First-principles data

* Ti2WNi (P4/mmm): PBEsol (remark: without LO-TO splitting) highest phonon wavenumber at q = 0 (without LO–TO splitting) 306 cm⁻¹
* lithium bismuth chloride (LiBiCl6) (P312, no. 149): PET-MAD-S 1.6 (machine-learned potential) (remark: without LO-TO splitting) highest phonon wavenumber at q = 0 (without LO–TO splitting) 282 cm⁻¹
* CaCu4Cd intermetallic (F-43m, no. 216), lattice fixed to that of CaCu4In: MACE-MPA-0 (machine-learned potential) (remark: without LO-TO splitting) highest phonon wavenumber at q = 0 (without LO–TO splitting) 218 cm⁻¹
* RbPSe3 (Immm, no. 71): MACE-MPA-0 (machine-learned potential) (remark: without LO-TO splitting) highest phonon wavenumber at q = 0 (without LO–TO splitting) 443 cm⁻¹
* Sn2ZrS3Se3 (P3m1, no. 156), (0001) in-plane biaxial strain of +1%: rVV10 (remark: without LO-TO splitting) highest phonon wavenumber at q = 0 (without LO–TO splitting) 294 cm⁻¹
* strontium calcium bismuth oxide (SrCaBi2O6) (R3, no. 146), (10-10) in-plane biaxial strain of -2.25%: r²SCAN (remark: without LO-TO splitting) highest phonon wavenumber at q = 0 (without LO–TO splitting) 631 cm⁻¹
* Ti2Sn intermetallic (P6_3/mmc, no. 194), (0001) in-plane biaxial strain of +3%: PET-OMat-S (machine-learned potential) (remark: without LO-TO splitting) highest phonon wavenumber at q = 0 (without LO–TO splitting) 277 cm⁻¹
* NbWRuCu intermetallic (Pmm2, no. 25): PET-OMat-S (machine-learned potential) (remark: without LO-TO splitting) highest phonon wavenumber at q = 0 (without LO–TO splitting) 239 cm⁻¹
* sodium tin hydride (NaSnH) (P2_1/m, no. 11): PBEsol (remark: without LO-TO splitting) highest phonon wavenumber at q = 0 (without LO–TO splitting) 1376 cm⁻¹
* chromium silicide (Cr3Si) (Fm-3m, no. 225), uniaxial strain ε = +0.8% along [001]: r²SCAN (remark: doubtful; without LO-TO splitting) highest phonon wavenumber at q = 0 (without LO–TO splitting) 358 cm⁻¹
* potassium gold fluoride (KAuF6) (R-3m, no. 166): HSE06 (remark: without LO-TO splitting) highest phonon wavenumber at q = 0 (without LO–TO splitting) 640 cm⁻¹
* SnGeBi2Te5 (R3m, no. 160): LDA (remark: without LO-TO splitting) highest phonon wavenumber at q = 0 (without LO–TO splitting) 175 cm⁻¹
* calcium zirconium oxide (Ca2ZrO4) (Pbam, no. 55): rigid-ion Morse (force field) (remark: without LO-TO splitting) highest phonon wavenumber at q = 0 (without LO–TO splitting) 767 cm⁻¹
* CrMo3Ru2 intermetallic (R-3m, no. 166), (11-20) in-plane biaxial strain of +2.4%: HSE06 (remark: without LO-TO splitting) highest phonon wavenumber at q = 0 (without LO–TO splitting) 377 cm⁻¹
* chromium phosphide (CrP) (Cmcm, no. 63): r²SCAN (remark: without LO-TO splitting) highest phonon wavenumber at q = 0 (without LO–TO splitting) 512 cm⁻¹
* SrCuO6I (P312), +0.75% uniaxial strain along [1-100]: HSE06 (remark: without LO-TO splitting) highest phonon wavenumber at q = 0 (without LO–TO splitting) 733 cm⁻¹
* barium cadmium antimonide (BaCd2Sb) (P4mm, no. 99): HISS (remark: without LO-TO splitting) highest phonon wavenumber at q = 0 (without LO–TO splitting) 129 cm⁻¹
* molybdenum boride (Mo3B4) (Immm, no. 71): PET-OMat-S (machine-learned potential) (remark: without LO-TO splitting) highest phonon wavenumber at q = 0 (without LO–TO splitting) 750 cm⁻¹
* NbInGa intermetallic (Cmcm, no. 63): r²SCAN (remark: without LO-TO splitting) highest phonon wavenumber at q = 0 (without LO–TO splitting) 229 cm⁻¹
* TiBiS2 (P-6m2), +1.8% shear strain between [11-20] and [0001]: r²SCAN (remark: without LO-TO splitting) highest phonon wavenumber at q = 0 (without LO–TO splitting) 390 cm⁻¹
* Au2Sr2AsPO8 (Amm2, no. 38): MACE-MPA-0 (machine-learned potential) (remark: without LO-TO splitting) highest phonon wavenumber at q = 0 (without LO–TO splitting) 904 cm⁻¹
* PtAu3 intermetallic (P4/mmm, no. 123), lattice fixed to that of NiAu3: r²SCAN (remark: without LO-TO splitting) highest phonon wavenumber at q = 0 (without LO–TO splitting) 193 cm⁻¹
* MgTaRu2 (Fm-3m): PBEsol (remark: without LO-TO splitting) highest phonon wavenumber at q = 0 (without LO–TO splitting) 337 cm⁻¹
* MgNaBN2 (I-4m2, no. 119), uniaxial strain ε = -0.75% along [001]: PBEsol (remark: without LO-TO splitting) highest phonon wavenumber at q = 0 (without LO–TO splitting) 1685 cm⁻¹